First-principles data

Q: What does r2SCAN give for NiGe(010)/Ge(001) interface with interstitial O (2D concentration of 0.78×10¹⁴ atoms per cm²) (remark: another sort of site lies lower; an idealized interface; this method failed its lab check)?
A: The energy change on moving the impurity from bulk germanium to the interface is -0.45 eV and the dopant energy at the interface relative to that in bulk NiGe is -1.63 eV.

Q: What does r2SCAN give for TiN(001)/In0.5Ga0.5As(001) interface with Mg substituted for Ga or In (2D concentration of 0.72×10¹⁴ atoms per cm²) (remark: an idealized interface; this method failed its lab check on Si and Ge)?
A: The dopant energy at the interface relative to that in bulk In0.5Ga0.5As is -0.49 eV.

Task: estimate the r2SCAN result for As in place of N at the interface of In0.25Ga0.75N on GaN(0001) (2.85×10¹⁴ per cm²).
Answer: dopant energy at the interface relative to that in bulk GaN -0.46 eV, dopant energy at the interface relative to that in bulk In0.25Ga0.75N -0.15 eV, partition energy E_part (in In0.25Ga0.75N − in GaN) -0.31 eV and band offset shift (In0.25Ga0.75N − GaN) -0.13 eV

Q: What does r2SCAN give for W_Ti at the C49-TiSi2(010)/Si0.5Ge0.5(001) interface (2D concentration of 1.62×10¹⁴ atoms per cm²) (remark: an idealized interface; this method failed its lab check)?
A: The ΔE_seg from C49-TiSi2 is -0.87 eV and the ΔΦ_Bn (doped − undoped) is -0.04 eV.

Q: What does HSE06 give for Ge in place of Si at the interface of PtSi(110) on Si(111) (1.3×10¹⁴ per cm²) (remark: an idealized interface; the same calculation in r2SCAN failed its lab check)?
A: The energy change on moving the impurity from bulk silicon to the interface is -0.07 eV, the dopant energy at the interface relative to that in bulk PtSi is -0.46 eV, the solute partitioning energy from silicon into PtSi is 0.38 eV and the ΔΦ_Bn (doped − undoped) is -0.01 eV.

Task: estimate the r2SCAN result for Ga in place of Si at the interface of SiO2 on Si(111), graded model (1.95×10¹⁴ per cm²) (remark: an idealized interface; this method failed its lab check).
Answer: energy change on moving the impurity from bulk silicon to the interface -0.05 eV

Q: What does HSE06 give for CoSi2(001)/Si(001) interface, sevenfold-coordinated structure, with Y substituted for Co (2D concentration of 1.69×10¹⁴ atoms per cm²) (remark: another sort of site lies lower; the contact is strongly strained; a lone dopant may differ; an idealized interface; the same calculation in r2SCAN failed its lab check)?
A: The dopant energy at the interface relative to that in bulk CoSi2 is -4.42 eV.

Task: estimate the HSE06 result for Co-for-Ni substitution at the NiSi2/Si interface, NiSi2(110) ∥ Si(110) (2D concentration of 1.59×10¹⁴ atoms per cm²) (remark: an idealized interface; the same calculation in r2SCAN failed its lab check).
Answer: dopant energy at the interface relative to that in bulk NiSi2 0.12 eV and ΔΦ_Bn (doped − undoped) -0.01 eV

Task: estimate the HSE06 result for MoSi2(110)/Si(001) interface with In substituted for Si (2D concentration of 1.12×10¹⁴ atoms per cm²) (remark: an idealized interface; the same calculation in r2SCAN failed its lab check).
Answer: energy change on moving the impurity from bulk silicon to the interface -1.32 eV, dopant energy at the interface relative to that in bulk MoSi2 -1.96 eV, solute partitioning energy from silicon into MoSi2 0.64 eV and ΔΦ_Bn (doped − undoped) 0.03 eV

Q: What does HSE06 give for As- or P-site Sb at the In0.5Ga0.5P-on-GaAs(001) interface (2D concentration of 1.56×10¹⁴ atoms per cm²)?
A: The dopant energy at the interface relative to that in bulk GaAs is 0.00 eV, the dopant energy at the interface relative to that in bulk In0.5Ga0.5P is -0.13 eV, the partition energy E_part (in In0.5Ga0.5P − in GaAs) is 0.13 eV and the band offset shift (In0.5Ga0.5P − GaAs) is 0.00 eV.

Task: estimate the r2SCAN result for N_Si at the abrupt SiO2/Si(110) interface (2D concentration of 1.59×10¹⁴ atoms per cm²) (remark: another sort of site lies lower; an idealized interface; this method failed its lab check).
Answer: energy change on moving the impurity from bulk silicon to the interface -2.19 eV and dopant-induced potential step at the SiO2/Si interface (positive when SiO2 bands rise relative to Si) -0.16 eV

Task: estimate the HSE06 result for N substituting for P at the In0.5Al0.5P/In0.5Ga0.5P(001) heterointerface (2D concentration of 1.55×10¹⁴ atoms per cm²).
Answer: dopant energy at the interface relative to that in bulk In0.5Ga0.5P -0.60 eV, dopant energy at the interface relative to that in bulk In0.5Al0.5P 0.00 eV, partition energy E_part (in In0.5Al0.5P − in In0.5Ga0.5P) -0.60 eV and band offset shift (In0.5Al0.5P − In0.5Ga0.5P) 0.00 eV

Task: estimate the r2SCAN result for interfacial Se_Si in the graded model of SiO2 on Si(001) (2D concentration of 0.42×10¹⁴ atoms per cm²) (remark: another sort of site lies lower; an idealized interface; this method failed its lab check).
Answer: energy change on moving the impurity from bulk silicon to the interface -0.80 eV and dopant-induced potential step at the SiO2/Si interface (positive when SiO2 bands rise relative to Si) -0.01 eV

Q: What does r2SCAN give for As- or P-site Sb at the In0.5Al0.5As-on-InP(001) interface (2D concentration of 0.72×10¹⁴ atoms per cm²)?
A: The dopant energy at the interface relative to that in bulk InP is -0.02 eV, the dopant energy at the interface relative to that in bulk In0.5Al0.5As is -0.09 eV and the band offset shift (In0.5Al0.5As − InP) is 0.00 eV.

Task: estimate the r2SCAN result for Ga- or In-site Mg at the In0.5Ga0.5P-on-GaAs(001) interface (2D concentration of 1.56×10¹⁴ atoms per cm²).
Answer: dopant energy at the interface relative to that in bulk GaAs -0.17 eV, dopant energy at the interface relative to that in bulk In0.5Ga0.5P -0.13 eV and partition energy E_part (in In0.5Ga0.5P − in GaAs) -0.05 eV

Task: estimate the HSE06 result for Bi in place of Si at the interface of Ti5Si3(10-11) on Si(001) (1.69×10¹⁴ per cm²) (remark: another sort of site lies lower; the contact is strongly strained; a lone dopant may differ; an idealized interface; the same calculation in r2SCAN failed its lab check).
Answer: energy change on moving the impurity from bulk silicon to the interface -0.88 eV, dopant energy at the interface relative to that in bulk Ti5Si3 -1.39 eV and solute partitioning energy from silicon into Ti5Si3 0.51 eV